DFT results

amorphous Ga-Zn oxide (Ga:Zn = 1:2), O atom (bonded to 1 Ga and 2 Zn; 2.95 Å from the defect) at interstitial H (charge +1; as a hydroxyl; nearest metals Zn at 2.3 Å, Ga at 2.4 Å, Ga at 2.8 Å, Zn at 3.0 Å and Zn at 3.1 Å) by HSE06 on r2SCAN geometries (remark: such values missed their lab check; a learned potential made the glass; includes a lasting rearrangement of the glass) => C_Q (e²qQ/h) of ¹⁷O 4.86 MHz
reaction tmeda* → CH3N(CH3)CH2CHN(CH3)CH3* + H* on Ni(111), tmeda: tetramethylethylenediamine by rev-vdW-DF2 (remark: this method missed its lab check) => activation energy from the adsorbed reactant 0.57 eV, saddle-point energy with respect to the gaseous reactant -1.01 eV
wurtzite beryllium oxide (P6$_3$mc), Mg$_\text{Be}$, charge state -2, free-carrier scattering neglected, defect concentration 1 × 10²⁰ cm⁻³ by r2SCAN + T-matrix and Boltzmann transport (remark: this method missed its lab check on dopants that give free carriers; the defect's scattering is probably a little low) => mode-averaged phonon-defect scattering rate at ν = 3 THz 160 ns⁻¹, mode-averaged phonon-defect scattering rate at ν = 4 THz 380 ns⁻¹, mode-averaged phonon-defect scattering rate at ν = 6 THz 160 ns⁻¹, mode-averaged phonon-defect scattering rate at ν = 8 THz 290 ns⁻¹, mode-averaged phonon-defect scattering rate at ν = 12 THz 230 ns⁻¹, mode-averaged phonon-defect scattering rate at ν = 16 THz 250 ns⁻¹
the reaction MoO2(NH2)* → MoO(NH)(OH)* on Mo/N-terminated β-Mo2N(001) by optB88-vdW//rev-vdW-DF2 (remark: the same calculation in rev-vdW-DF2 missed its lab check) => activation energy from the adsorbed reactant 1.58 eV
O vacancy decorated with SH near the interface of amorphous Al$_2$O$_3$ on amorphous InGaZnO$_4$, at a depth of 0.6 Å in amorphous Al$_2$O$_3$ from interface 1 by r2SCAN (remark: one site in one model; one charge is only metastable; the glass itself may hold the carrier; the passivant doesn't stay bonded at the defect; includes a wider rearrangement of the stack; the same calculation in HSE06 missed its lab check) => defect level (+2/+1) above E$_V$ of a-InGaZnO$_4$ 0.09 eV
an adlayer of atomic C on Co/Si-terminated CoSi2(110), 1.21 nm² cell by optB88-vdW//rev-vdW-DF2 (remark: not checked against measurements; the surface itself rearranges; at best metastable in rev-vdW-DF2) => mean energy of formation per adsorbate from CH$_4$(g) and H$_2$(g) at 9.1 per nm² 2.48 eV
second intermediate in the aqueous cleavage of the Si-Si bond of SiH(OH)-SiH2 in the ring SiH(OH)(SiH2)3 (a cluster model of amorphous silicon) by HF2⁻, 3 further explicit waters, etchant at 1 mol/L, associative path; at this point: with the bond broken and a new group on the center by ωB97M-V/SMD//B3LYP-D4 => intrinsic atomic orbital (IAO) charge on the Si center 1.26 e, IAO charge on the leaving Si -0.34 e, Si–F Wiberg index for the newly created bond 0.59
monoclinic ZrO2 (P21/c), interstitial F next to interstitial H, charge 0, atom: Zr with 7 O at 2.06 to 2.37 Å and 1 F at 2.35 Å, 2.4 Å from the defect by HSE06 ΔSCF on r2SCAN geometries (remark: such values missed their lab check, which had only other elements) => Zr 3d core-level binding energy shift from the defect-free crystal 0.32 eV
the reaction Hf(NH2)I2* → Hf(NH2)I* + I* on Hf/N-terminated HfN(100) by optB88-vdW//rev-vdW-DF2 (remark: this method puts whole depositions too far uphill; the program warned about an electronic state) => reaction energy E$_{rxn}$, non-interacting separate adsorbates -0.09 eV
RP-structured Sr$_2$ZrO$_4$, P42/ncm phase under +2% (001) epitaxial strain, Ruddlesden-Popper aristotype axes chosen so that a ≤ b by LDA (remark: the same calculation in r2SCAN+rVV10 missed its lab check; r2SCAN+rVV10 missed a lab check of how strain shifts anatase's soft mode) => soft-mode frequency ω$_s$ in the a direction 170 cm⁻¹, soft-mode frequency along the b axis 170 cm⁻¹, soft-mode frequency (E ∥ c) 172 cm⁻¹, relative contribution of the soft mode to the lattice dielectric constant along a 0.48, fraction of the b-axis ionic permittivity due to the soft mode 0.48, fractional soft-mode contribution to ε$_{ion}$ along c 0.34
wurtzite-phase Al$_{0.67}$Sc$_{0.33}$N (0001) layer between two grounded Ti-terminated TiN (111) contacts, thickness = 16 cation planes, lower-concentration cation in ordered zigzag chains, misfit strain applied to the rock-salt TiN electrodes, abrupt interfaces and a single domain assumed by RPBE on r2SCAN+rVV10 geometries (remark: the same calculation in HSE06 missed its lab check; the electrode is strained by up to 5.6%) => n-type Schottky barrier with polarisation pointing away from the interface 0.56 eV, n-type Schottky barrier with polarisation pointing towards the interface 1.58 eV, E$_F$ − E$_V$ at the interface that the polarisation points away from 2.44 eV, Schottky barrier for holes Φ$_{Bp}$ (P toward the contact) 1.42 eV
orthorhombic BePd$_3$ (Cmcm), r²SCAN meta-GGA geometry, axes labelled b, c, a from longest to shortest by HSE06 + Boltzmann transport with a constant mean free path (remark: the same calculation in r2SCAN missed its lab check) => Hall carrier density at 295 K from the absolute value of the average Hall coefficient 3.68 ×10²² cm⁻³, Hall mobility μ$_H$ at 295 K per nanometer of mean free path 1.42 cm²/Vs
amorphous SiO$_2$ surface bearing 4.1 OH groups per nm², reaction O-H* + O-AlMe2* → (O)2AlMe* + CH4 (later ligand exchange; following O-H* + AlMe3 → O-AlMe2* + CH4; the grafted Al is bonded to one O and one OH of the surface), 1.45 nm² supercell by ωB97M-V//r2SCAN+rVV10 with a CCSD(T) cluster correction (remark: not checked against measurements; one patch of a glass that a learned potential made) => ΔE to the non-interacting products (reaction energy) -0.71 eV, reaction energy ΔE before by-product desorption, products adsorbed -1.05 eV, product desorption energy 0.33 eV
reaction of the HF$_2$⁻ anion with Si(OH)F$_2$–OSiH$_3$ (model compound for SiO$_2$) that cleaves the Si–O linkage in water, explicit solvation by 6 further H2O, 1 mol dm⁻³ etchant, by an associative mechanism by PBE0-D3(BJ)/SMD//B3LYP-D4 (remark: this method missed its lab check) => ΔG(TS4) vs. separated reactants (Si–O cleavage, 25 °C) 18.2 kJ mol⁻¹, G(product complex) − G(separated reactants) at 25 °C -11.8 kJ mol⁻¹
amorphous oxide with a metal composition of In:Ga:Zn = 1:2:1, O atom (neighbours Ga at 1.82 Å (which has 4 O), Zn at 1.97 Å (4 O), In at 2.15 Å (6 O); 2.62 Å from the defect) at an O vacancy holding one H (charge -1; as H on metal; the missing O was bonded to 1 In, 1 Ga and 1 Zn; nearest metals In at 2.0 Å, Zn at 2.1 Å, Ga at 2.6 Å, Ga at 3.2 Å and Zn at 3.5 Å) by HSE06 ΔSCF on r2SCAN geometries (remark: not checked against measurements; a learned potential made the glass; metals trap two of the electrons, and in HSE06 such forms are almost never as stable as charge +1; includes a lasting rearrangement of the glass; without the cell's charged background, about 0.2 eV higher per unit of positive charge) => O 1s core-level shift (CLS) from the mean O binding energy in the pristine film -0.09 eV
amorphous oxide with a metal composition of In:Ga:Zn = 2:2:1, Zn atom (bonded to 5 O at 1.89 to 2.29 Å), pristine, quenched model 4 by r2SCAN (remark: such values missed their lab check; a learned potential made the glass; the sign means little, as η is near 1) => zinc-67 quadrupolar coupling C_Q 23.4 MHz, electric field gradient asymmetry parameter 0.98
rutile polymorph of TiO$_2$, pseudomorphic (101) film on WO$_2$, P1 symmetry by PBEsol (remark: not checked against measurements) => strain-induced energy change ΔE from the zero-stress state 114.8 meV per formula unit, mean in-plane stress (positive for tension) 9.9 GPa, film in-plane strain set through the basal cell parameter (positive in tension) 6.46 %, in-plane strain ε$_∥$ applied via c (> 0 for tension) -5.80 %
beta-Ga2O3 (C2/m), Li on Ga's site next to interstitial H, charge -1, at a 4-fold site of Ga, Cs symmetry, local vibrational mode: the highest of 2, mainly a stretch of O-H by PBEsol at r2SCAN's lattice => mode frequency (harmonic) 3493 cm⁻¹
the reaction Ru(PhEt)* + O* → Ru* + cyclo[C(CH2CH3)CH(O)CHCHCHCH]* on Ru(10-15), PhEt: ethylbenzene by harmonic transition-state theory on optB88-vdW//rev-vdW-DF2 (remark: the same calculation in rev-vdW-DF2 missed its lab check on barriers; the barrier may be too low, as DFT didn't follow the whole path; a much lower path may exist; only an estimate, as no saddle converged) => log10 of the site-normalized forward rate constant in s⁻¹ at unit coverages, 200 °C -16.8, log10 of the site-normalized forward rate constant in s⁻¹ at unit coverages, 300 °C -11.3, log10 of the site-normalized forward rate constant in s⁻¹ at unit coverages, 400 °C -7.5, log10 k$_b$ (s⁻¹ per site, unit coverages) at 300 °C 4.2
aqueous-phase reaction of HF$_2$⁻ with the hydrogen-terminated Si10 cage that cleaves the SiH(OH)-Si bond at an edge site representing the (100) surface, explicit solvation by 3 further H2O, 1 mol dm⁻³ etchant, by an associative mechanism by LC-ωPBE-D3(BJ)/SMD//B3LYP-D4 (remark: this method missed its lab check; the vibrations don't confirm a saddle) => ΔG$_{TS2}$ (Si-Si breaking, T = 25 °C, relative to the free reactants) 82.2 kJ mol⁻¹
Si–N bond cleavage in the silicon oxynitride cluster model Si(OSiH$_3$)$_2$(OH)-NHSiH$_3$ by HF together with H$_3$O⁺ in aqueous solution, 3 extra explicit H2O, [preassociated etchant] = 1 M, associative mechanism by ωB97M-V/C-PCM//B3LYP-D4 (remark: this method missed its lab check; the change with temperature is unreliable; ωB97M-V's Si-N barriers are far below those from measured etch rates) => decadic logarithm of the Eyring–Polanyi rate per bond in s⁻¹ at 80 °C with the pre-formed etchant complex at 1 mol dm⁻³ 7.8
aqueous equilibrium [Ce(C3H3O4)(H2O)7]²⁺ + H2O ⇌ [Ce(C3H2O4)(H2O)8]⁺ + H⁺, ligand, in any protonation state: malonate by r2SCAN-D4/SMD//B3LYP-D4 with no outer waters and a literature proton hydration energy (remark: the same calculation in ωB97M-V/SMD missed its lab check; the method's mean absolute error on like measurements is 4.0 log units; Ce's f orbital was held fixed, which can move it by several kJ/mol) => acid dissociation constant (pKa) at 25 °C 3.1
gas-phase dissociation GeH2MeCl → GeH2Cl + CH3 by PBE0-D3(BJ)//ωB97X-D3(BJ) (remark: not checked against measurements) => bond dissociation energy D_0 3.29 eV
aqueous hydrolysis of Si(OH)F$_2$-OH at the Si–O linkage, in neat water with 3 additional explicit waters, associative route by LC-ωPBE-D3(BJ)/SMD//B3LYP-D4 (remark: this method missed its lab check; a lower path may exist) => Gibbs free energy barrier at 25 °C (largest rise from the reactants or any preceding minimum) 65.6 kJ mol⁻¹, common logarithm of the transition-state theory (TST) rate per bond per second in pure water at 25 °C 1.3
structurally amorphous ZrSi$_2$, amorphized by a melt-quench cycle by PBEsol (remark: a learned potential made the glass) => mass density ρ 4.83 g/cm^3, volume change from the Cmcm crystal with as many atoms (uncertain by 0.5 points or more) 3.5 %
the reaction AlH2(iPr-amd)* → AlH(iPr-amd)* + H* on Co(0001), iPr-amd: N,N'-diisopropylacetamidinate by RPBE//rev-vdW-DF2 (remark: this method puts whole depositions too far uphill) => reaction energy E$_{rxn}$, non-interacting separate adsorbates 0.86 eV
Al(acac)I2 on the Al/Co-terminated CoAl(110) surface, acac: acetylacetonate by detailed balance with unit sticking on r2SCAN+rVV10//rev-vdW-DF2 (remark: the same calculation in rev-vdW-DF2 missed its lab check on binding energies; an adsorbate has partly split; some starts fell apart, so it may be short-lived; the slab's lower magnetic state isn't used) => log10 of the rate constant for desorption in s⁻¹ at 200 °C -20.9, log10 of the rate constant for desorption in s⁻¹ at 300 °C -14.1, log10 of the rate constant for desorption in s⁻¹ at 400 °C -9.4
wurtzite GaN (P63mc), vacancy on Ga's site, charge -3, no free-carrier scattering, 1e20 defects/cm³, averaged over directions by r2SCAN + T-matrix and Boltzmann transport (remark: this method missed its lab check on dopants that give free carriers; the defect's scattering is probably a little low; a lower structure may have been missed; this charge state may not be the stable one) => k$_L$ (T = 200 K) 125 W/m-K, k$_L$ (T = 400 K) 71.5 W/m-K, k$_L$ (T = 600 K) 53.1 W/m-K
free pair of neutral chromium and tungsten atoms, lowest-energy spin-unrestricted solution found by scalar-relativistic r2SCAN => spin-squared expectation value ⟨S²⟩ at 1.3 Å 0.11, spin-squared expectation value ⟨S²⟩ at 1.4 Å 0.07, spin-squared expectation value ⟨S²⟩ at 1.5 Å 0.00, spin-squared expectation value ⟨S²⟩ at 1.6 Å 0.02, spin-squared expectation value ⟨S²⟩ at 1.8 Å 1.77, spin-squared expectation value ⟨S²⟩ at 2 Å 2.97
splitting of chemisorbed SiH$_2$CH$_3$ into adsorbed SiHCH$_3$ and a hydrogen adatom on Si-terminated Mo$_5$Si$_3$(110) by RPBE//rev-vdW-DF2 (remark: the barrier may be too low, as DFT didn't follow the whole path) => activation energy from the adsorbed reactant 0.53 eV
elementary step CH$_3$C(CH)CH$_2$* → CH$_3$CCH$_2$* + CH* on TiN(100) with mixed N/Ti termination by harmonic transition-state theory on r2SCAN+rVV10//rev-vdW-DF2 (remark: the same calculation in rev-vdW-DF2 missed its lab check on barriers) => log10(k$_f$/s⁻¹) at 200 °C -7.7, log10(k$_f$/s⁻¹) at 300 °C -4.2, log10(k$_f$/s⁻¹) at 400 °C -1.7, log10 k$_b$ (s⁻¹ per site, unit coverages) at 300 °C 5.7
gas-phase ion-pair formation e⁻ + PtMe2(cod) → PtMe2⁻ + cod⁺ + e⁻, cod: 1,5-cyclooctadiene by PBE0-D3(BJ)//ωB97X-D3(BJ) (remark: not checked against measurements) => thermochemical threshold E$_{th}$(0 K) 10.06 eV